| formula | system | method | remark | result |
|---|---|---|---|---|
| CH2CHOH adsorbed on Co(0001) | - | rev-vdW-DF2 | this method missed its lab check on binding energies | ΔG_ads (harmonic approximation, 200 °C, 10 Pa) 0.18 eV; ΔG_ads (harmonic approximation, 300 °C, 10 Pa) 0.45 eV; ΔG_ads (harmonic approximation, 400 °C, 10 Pa) 0.72 eV |
| aqueous equilibrium [Sc(H2O)7]³⁺ + F⁻ ⇌ [ScF(H2O)5]²⁺ + 2 H2O | - | ωB97M-V/SMD//B3LYP-D4 with no outer waters | this method missed its lab check; the method's mean absolute error on like measurements is 8.1 log units | log10 of the complex formation constant at 25 °C 25.5; standard Gibbs free energy change for the reaction at 25 °C -145.5 kJ/mol |
| the aqueous cleavage of the Si-H bond of SiH(SiH3)2-H (a cluster model of silicon) by water | no further explicit waters, etchant at 1 mol/L, direct path with no adduct | DLPNO-CCSD(T)/CBS//B3LYP-D4 plus ωB97M-V/SMD solvation | this method missed its lab check | Gibbs free energy of association of the separated reactants into the reactant complex at 25 °C 11.1 kJ/mol; free energy change at 25 °C from the separate reactants to the transition state for Si-O bond making, Si-H bond breaking and H transfer 192.8 kJ/mol; ΔGPC relative to isolated reactants (T = 25 °C) -27.2 kJ/mol |
| AlHMe2 adsorbed on α-cristobalite SiO2(101) with 4.9 single silanols per nm² | coverage 0.61 per nm², intact | r2SCAN+rVV10 | - | Q_Bader(adsorbate), net 0.10 e; adsorption-induced change in vacuum level, ΔE_vac 0.15 eV |
| bare W(110) | reaction MoO2Cl2 → MoO2Cl* + Cl* at a full inhibitor layer of trimethoxy(propyl)silane (bound by Si(nPr)(OMe)3 → SiC5H13O2* + CH2O* + ½ H2; 2.0 per nm²), less one molecule per cell,, 1.48 nm² cell, gas at 10 Pa | transition-state theory on optB88-vdW//r2SCAN+rVV10 | not checked against measurements; a higher saddle may lie on the way; from a constrained structure, not a true saddle; the reference layer relaxed to a lower form; with estimated vibrations | log10 of the net rate per site in s⁻¹ at 250 °C, ignoring competing reactions 4.2; log10 of the net rate per site in s⁻¹ at 400 °C, ignoring competing reactions 4.2; log10 of the net rate per site in s⁻¹ at 550 °C, ignoring competing reactions 4.1 |
| orthorhombic GeSe | Sn dopant on a Ge site (SnGe), with the pure elements as reservoirs | HSE06 | not checked against measurements | formation energy (EF = Eg/2) -0.39 eV; equilibrium charge state for a mid-gap Fermi level 0.00 e; ΔEf(q = 0) with the Fermi energy at the VBM -0.39 eV |
| Ni adatom on the Al/Ni-terminated (110) surface of CsCl-type NiAl | ideal cut | PBEsol + transition-state theory with r2SCAN vibrations | the same calculation in r2SCAN missed its lab check on pure metals' adatoms | log₁₀(D⊥ / cm² s⁻¹) of the defect at 300 °C, perpendicular to [001] -6.8; lg(δD) for surface mass transport, δD in cm³/s, T = 100 °C, across [001], stoichiometric crystal -37.5; lg(δD) for surface mass transport, δD in cm³/s, T = 300 °C, across [001], stoichiometric crystal -27.9; lg(δD) for surface mass transport, δD in cm³/s, T = 400 °C, across [001], stoichiometric crystal -25.2 |
| the second transition state in the aqueous cleavage of the Si-N bond of SiF3-NHSiH3 (a cluster model of silicon nitride) by water (helped by NH4⁺) | 3 further explicit waters, etchant at 1 mol/L, associative path; at this point: H transfer | B3LYP-D4/C-PCM | - | r(Si–N_leaving) 1.737 Å; imaginary-mode frequency νi (magnitude) 411 1/cm |